First-principles data

With DFT (r2SCAN), we obtain for CaIrZnAl (space group Cmc21) an electric field gradient Vzz at Ir of -4.97 ×10²¹ V/m² and a ηQ(Ir) of 0.55. With DFT (r2SCAN), we obtain for the 193Ir Mössbauer effect in monoclinic IrPd2Ga8 (space group C2/m) a quadrupolar splitting for Ir of 0.66 mm/s, an electric field gradient Vzz at Ir of 3.98 ×10²¹ V/m² and a ηQ(Ir) of 0.65. Calculations on the β-Ga2O3(001)–ScAg interface with r²SCAN with HSE06 band edges (remark: this method failed its lab check) yield a Schottky barrier height for electrons of -0.04 eV. Calculations on triclinic C16H20O3 (space group P-1) with r²SCAN+rVV10 shifted to the HSE06 gap yield an Abbe value of 7.9. With r²SCAN+U, we obtain for triclinic iron(II) pyroborate (Fe2B2O5) (space group P-1) a Weiss constant θ of 13 K, a maximum spin-wave velocity of 1.4 km/s and a lowest spin-wave speed c_min of 0.98 km/s. Calculations on monoclinic CrH2Br6 (space group C2/c) with r²SCAN+U+rVV10 shifted to the HSE06 gap yield a calculated onset energy in excess of the band gap Eg of 0.07 eV, a direct absorption onset at α = 10 μm⁻¹ of 2.54 eV, an α_dir(589 nm) of 6.0 per μm and an ideal solar cell efficiency for a 0.5 μm thick absorber with direct absorption only of 26.5 %. Calculations on Mg4Pt2Au3 (space group C2/m) with DFT (r2SCAN) yield an electric field gradient Vzz at Pt of 13.7 ×10²¹ V/m² and a ηQ(Pt) of 0.47. Calculations on kiddcreekite (Cu6SnWS8) with GW (G0W0 from r²SCAN) yield a calculated electronic band gap of 1.6 eV. With r²SCAN with spin–orbit coupling, we obtain for rhombohedral Y2CoIr3 (space group R-3m) a magnetic anisotropy constant K of 3.09 MJ/m³ and a magnetic anisotropy energy (MAE) of 2.0 meV per magnetic atom. With r²SCAN+rVV10 shifted to the HSE06 gap, we obtain for C16H20Fe4MoN4O20 (space group I-42m) a n∞ of 3.06, an optical dielectric constant of 10.2, a n at 589 nm of 1.74, a long-wavelength birefringence of 2.206, a birefringence (λ = 589 nm) of 0.372 and a direct absorption onset at α = 1 μm⁻¹ of 0.44 eV. Calculations on the 197Au Mössbauer effect in tetragonal Y5Ru2Au (space group I4/mcm) with DFT (r2SCAN) yield a quadrupolar splitting for Au of -0.69 mm/s, an electric field gradient Vzz at Au of -6.51 ×10²¹ V/m² and a ηQ(Au) of 0.00. With r²SCAN with HSE06 band edges, we obtain for a Ge interstitial in tetragonal Sr3GeO5 (space group P4/ncc) (remark: further charges may be stable) an E_CBM - E(2-/1-) of 0.54 eV.